Relaxed structures from a DFT study of the aqueous oxidation of the Si-C bond of Si(OH)2F-CH2SiH3 (a cluster model of SiC or SiCO) by peracetic acid; 3 further explicit waters, multistep oxidation

They can include metastable forms and fragments. Learned potentials proposed many of the starting structures.

The reactants' complex (3 C, 1 F, 17 H, 8 O and 2 Si atoms, singlet), relaxed in B3LYP-D4 in a continuum of water:
31
pbc="F F F"
O 0.477 -0.977 -1.048
Si -0.74 -1.497 -0.104
O -1.029 -0.528 1.185
F -0.292 -2.926 0.533
C -2.249 -1.722 -1.124
Si -3.035 -0.204 -1.904
O -1.351 2.106 1.07
O -0.901 2.268 -0.278
C 0.448 2.297 -0.398
C 0.842 2.526 -1.824
O 1.201 2.158 0.544
O 0.345 -0.894 3.372
O 2.768 -0.113 0.101
O 2.709 -1.724 2.341
H 1.347 -0.7 -0.662
H -0.503 -0.657 2.04
H -2 -2.422 -1.941
H -3.016 -2.215 -0.501
H -2.071 0.504 -2.782
H -3.515 0.739 -0.864
H -4.199 -0.616 -2.73
H -1.308 1.107 1.172
H 1.199 3.564 -1.913
H 0.001 2.369 -2.511
H 1.674 1.851 -2.069
H 0.506 -0.059 3.838
H 1.237 -1.194 3.052
H 2.478 0.803 0.293
H 3.57 -0.032 -0.437
H 2.793 -1.178 1.524
H 2.615 -2.636 2.025

The products' complex (3 C, 1 F, 17 H, 8 O and 2 Si atoms, singlet), relaxed in B3LYP-D4 in a continuum of water:
31
pbc="F F F"
O -1.405 2.15 1.821
Si -2.239 1.017 1.039
O -2.305 -0.442 1.728
F -3.771 1.511 1.042
C -2.321 0.148 -1.558
Si -1.383 -1.475 -1.839
O -1.731 0.964 -0.518
O 1.6 -0.275 0.628
C 2.199 -0.569 -0.413
C 2.873 -1.89 -0.621
O 2.265 0.25 -1.436
O -0.069 -1.797 2.175
O 1.218 2.267 1.549
O 0.637 2.264 -1.227
H -0.407 2.206 1.766
H -1.463 -0.954 1.911
H -3.38 -0.062 -1.33
H -2.311 0.744 -2.485
H -1.332 -2.278 -0.595
H -2.103 -2.236 -2.893
H -0.002 -1.196 -2.296
H -0.231 1.84 -1.039
H 2.204 -2.516 -1.235
H 3.813 -1.764 -1.175
H 3.048 -2.389 0.34
H 0.215 -1.731 3.1
H 0.628 -1.333 1.657
H 1.45 1.348 1.273
H 1.764 2.47 2.323
H 1.654 1.064 -1.317
H 0.885 2.665 -0.373

An intermediate (3 C, 1 F, 17 H, 8 O and 2 Si atoms, singlet), relaxed in B3LYP-D4 in a continuum of water:
31
pbc="F F F"
O -0.731 -0.738 1.626
Si 0.079 0.762 1.698
O 1.689 0.747 2.162
F -0.453 0.962 3.332
C -0.8 2.311 1.111
Si -2.653 2.137 0.94
O 0.609 0.519 -0.049
O 1.299 -0.736 -0.223
C 2.273 -0.712 -1.141
C 2.669 0.591 -1.75
O 2.763 -1.804 -1.408
O -1.307 -2.165 -0.406
O 0.714 -3.705 -0.88
O -1.13 -0.177 -2.035
H -1.176 -0.987 2.449
H 1.812 0.831 3.118
H -0.614 3.107 1.852
H -0.409 2.665 0.143
H -3.281 1.672 2.205
H -3.01 1.164 -0.126
H -3.281 3.438 0.582
H -0.563 0.299 -1.381
H 2.901 1.321 -0.962
H 1.826 0.994 -2.33
H 3.535 0.433 -2.403
H -1.073 -1.635 0.448
H -0.516 -2.785 -0.61
H 1.494 -3.136 -1.07
H 0.603 -4.265 -1.665
H -1.949 0.338 -2.091
H -1.321 -1.448 -1.136

An intermediate (3 C, 1 F, 17 H, 8 O and 2 Si atoms, singlet), relaxed in B3LYP-D4 in a continuum of water:
31
pbc="F F F"
O 0.64 0.089 -0.3
Si -0.756 -0.137 0.589
O -0.695 1.683 1.076
F -2.14 0.269 -0.186
C -0.681 -0.676 2.374
Si 0.989 -1.304 2.947
O -0.95 -1.875 0.127
O -1.258 -2.105 -1.261
C -0.191 -2.441 -2.01
C -0.614 -2.867 -3.383
O 0.955 -2.395 -1.601
O -1.079 3.363 -0.89
O 0.64 1.895 -2.391
O 1.37 2.593 2.446
H 1.004 -0.741 -0.667
H 0.104 2.001 1.595
H -1.397 -1.497 2.541
H -0.975 0.153 3.036
H 2.034 -0.253 2.828
H 0.925 -1.716 4.374
H 1.43 -2.474 2.146
H 2.041 1.902 2.576
H -1.663 -2.62 -3.585
H -0.479 -3.959 -3.452
H 0.046 -2.391 -4.121
H -0.713 4.243 -0.712
H -0.463 2.947 -1.548
H 0.228 1.457 -3.151
H 0.677 1.205 -1.686
H -0.857 2.361 0.34
H 1.827 3.29 1.948

A reactant or product on its own (1 C, 1 F, 7 H, 3 O and 2 Si atoms, singlet), relaxed in B3LYP-D4 in a continuum of water:
14
pbc="F F F"
O -2.677 1.309 -0.012
Si -1.206 1.036 -0.631
O -1.299 -0.017 -1.862
F -0.643 2.363 -1.343
O -0.194 0.621 0.561
C 1.204 0.266 0.434
Si 1.419 -1.593 0.716
H -2.777 1.773 0.834
H -1.614 -0.92 -1.705
H 1.765 0.839 1.189
H 1.598 0.561 -0.553
H 0.63 -2.344 -0.292
H 2.857 -1.944 0.589
H 0.938 -1.95 2.074
